Simulation summary

Task: estimate the r2SCAN meta-GGA result for Pd3Te2 (Cmcm) (r2SCAN structure, axes a < c < b).
Answer: ρλ along the a axis at constant λ 11.5 ×10⁻¹⁶ Ω m², resistivity–mean free path product for transport along b, constant-λ approximation 21.8 ×10⁻¹⁶ Ω m², (ρ₀λ)_c, constant mean free path 10.2 ×10⁻¹⁶ Ω m² and product of bulk resistivity and electron mean free path ρ$_{0λ}$ (constant λ, conductivity averaged over directions) 13.0 ×10⁻¹⁶ Ω m²

Q: What does harmonic transition-state theory on optB88-vdW//rev-vdW-DF2 give for bond cleavage in HCOOH* yielding CHOH* and O* on the (0001) facet of Ru after preadsorption of 1.3 C5H4Et per nm² (in-plane cell area 1.59 nm²) (remark: the same calculation in rev-vdW-DF2 missed its lab check on clean surfaces' barriers; any barrier to entering the layer is left out)?
A: The base-10 logarithm of the reaction probability per incident gas molecule at 300 °C, if not blocked by the layer is -3.0.

Task: estimate the HSE06 on r2SCAN geometries result for an In atom (neighbours O at 2.04, 2.09, 2.14, 2.22 and 2.27 Å; nearest metal Ga at 2.99 Å; 2.83 Å from the defect) at interstitial H (charge +1; as a hydroxyl; nearest metals In at 2.5 Å, In at 2.6 Å, Zn at 2.7 Å, In at 2.8 Å and Zn at 2.8 Å) in amorphous oxide with a metal composition of In:Ga:Zn = 1:1:2 (remark: such values missed their lab check, which had only other elements; a learned potential made the glass).
Answer: quadrupole coupling constant C_Q of ¹¹⁵In 242 MHz and EFG asymmetry parameter η 0.40

Q: What does scalar-relativistic r2SCAN give for an isolated Fe⁰–Ga⁰ atom pair (lab energies for Fe on stationary Ga, classical scattering off the repulsive wall of the lowest electronic state found) (remark: not checked against measurements)?
A: The elastic stopping cross section at 180 eV is 314 eV Å², the elastic stopping cross section at 540 eV is 583 eV Å², the elastic stopping cross section at 1801 eV is 1010 eV Å² and the elastic stopping cross section at 5403 eV is 1560 eV Å².